At the r2SCAN level, Nb₄CoBe [P4/mbm] shows a mass per unit volume of 8.04 g/cm3, an E_compound − E_competing phases of 33 meV/atom, a cohesion energy of 5.80 eV atom⁻¹ and a total DOS at the Fermi energy of 0.93 per eV per atom.

At the r2SCAN level, ilmenite-type MgSnO3 [R-3] shows a mass per unit volume of 5.62 g/cm3, an E_compound − E_competing phases of 9 meV/atom and a cohesion energy of 5.01 eV atom⁻¹.

At the r²SCAN+rVV10 level, Mg2SbN3 [Cmcm] shows a mass per unit volume of 4.75 g/cm3 and a cohesion energy of 3.96 eV atom⁻¹.

At the rev-vdW-DF2 level, K₄H₃(OH) [R3m] shows a mass per unit volume of 1.64 g/cm3 and an E_compound − E_competing phases of 15 meV/atom.

According to r2SCAN, Li₃(N₃)Br₂ [C2/m] has a mass per unit volume of 2.59 g/cm3.

At the r2SCAN level, half-Heusler LiInSn [F-43m] shows a mass per unit volume of 5.26 g/cm3, an E_compound − E_competing phases of -43 meV/atom and a cohesion energy of 2.71 eV atom⁻¹.

According to r2SCAN, MgRh₂Si₂ [I4/mmm] has a mass per unit volume of 6.12 g/cm3, an E_compound − E_competing phases of 33 meV/atom, a cohesion energy of 5.14 eV atom⁻¹ and a total DOS at the Fermi energy of 0.35 per eV per atom.

At the r2SCAN level, Li₄TmCuO₄ [C2/m] shows a mass per unit volume of 5.49 g/cm3 and an E_compound − E_competing phases of 98 meV/atom.

According to r2SCAN, CaIr2Si2 [I4/mmm] has a mass per unit volume of 9.59 g/cm3, an E_compound − E_competing phases of -115 meV/atom and a total DOS at the Fermi energy of 0.25 per eV per atom.

According to r2SCAN, Cs₂MoAs₂ [R3̄] has a mass per unit volume of 4.96 g/cm3, an E_compound − E_competing phases of 246 meV/atom, a cohesion energy of 2.82 eV atom⁻¹ and a total DOS at the Fermi energy of 0.71 per eV per atom.

At the r2SCAN level, Cs₃AuHg [R3c] shows a mass per unit volume of 4.47 g/cm3, an E_compound − E_competing phases of 40 meV/atom, a cohesion energy of 1.40 eV atom⁻¹ and a total DOS at the Fermi energy of 0.40 per eV per atom.

At the r2SCAN level, PbScO₂F [P4/mmm] shows a mass per unit volume of 7.28 g/cm3, an E_compound − E_competing phases of 167 meV/atom and a cohesion energy of 5.47 eV atom⁻¹.

At the r2SCAN level, TlReO4 [P213] shows a mass per unit volume of 6.61 g/cm3, an E_compound − E_competing phases of 19 meV/atom and a cohesion energy of 5.14 eV atom⁻¹. Experiment gives TlReO4 (phase not stated) a density of 6.89 g/cm³.

At the r²SCAN+rVV10 level, ilmenite cadmium titanate shows a mass per unit volume of 5.91 g/cm3, an E_compound − E_competing phases of -31 meV/atom and a cohesion energy of 5.56 eV atom⁻¹. As measured, it has a density of 5.8 g/cm³ (ilmenite).

According to r2SCAN, MoZn₉ [P3̄m1] has a mass per unit volume of 7.98 g/cm3, an E_compound − E_competing phases of 36 meV/atom, a cohesion energy of 1.88 eV atom⁻¹ and a total DOS at the Fermi energy of 0.23 per eV per atom.

At the r2SCAN level, In₂Sn [I4/mmm] shows a mass per unit volume of 7.22 g/cm3, a cohesion energy of 2.61 eV atom⁻¹ and a total DOS at the Fermi energy of 0.44 per eV per atom.

At the r²SCAN+rVV10 level, KSb₄O₆Br [P6/mmm] shows a mass per unit volume of 4.46 g/cm3, an E_compound − E_competing phases of 82 meV/atom and a cohesion energy of 4.01 eV atom⁻¹.

According to r2SCAN, ZrV₂O₆Br₂ [P3̄] has a mass per unit volume of 2.54 g/cm3 and a cohesion energy of 5.67 eV atom⁻¹.

At the r²SCAN+rVV10 level, TaPt3 [P21/m] shows a mass per unit volume of 20.60 g/cm3, an E_compound − E_competing phases of -97 meV/atom, a cohesion energy of 7.45 eV atom⁻¹ and a total DOS at the Fermi energy of 0.32 per eV per atom.

At the r2SCAN level, Ta2Pt3Se8 [Pbam] shows a mass per unit volume of 8.64 g/cm3, an E_compound − E_competing phases of -52 meV/atom and a cohesion energy of 4.83 eV atom⁻¹.

According to r2SCAN, silver perrhenate (AgReO₄) [P4₂/m] has a mass per unit volume of 4.00 g/cm3 and a cohesion energy of 4.95 eV atom⁻¹. In experiments on AgReO4 (I41/a), the density is 6.933 g/cm³.

According to r²SCAN+rVV10, YHCl [R-3m] has a mass per unit volume of 3.76 g/cm3, an E_compound − E_competing phases of -57 meV/atom, a cohesion energy of 4.35 eV atom⁻¹ and a total DOS at the Fermi energy of 0.15 per eV per atom.

At the r²SCAN+rVV10 level, Hf₅NiSb₃ [P6₃/mcm] shows a mass per unit volume of 12.31 g/cm3, an E_compound − E_competing phases of -1 meV/atom, a cohesion energy of 5.80 eV atom⁻¹ and a total DOS at the Fermi energy of 0.59 per eV per atom.

According to r2SCAN, AgGaSiS₄ [I4̄] has a mass per unit volume of 3.68 g/cm3, an E_compound − E_competing phases of 6 meV/atom and a cohesion energy of 3.85 eV atom⁻¹.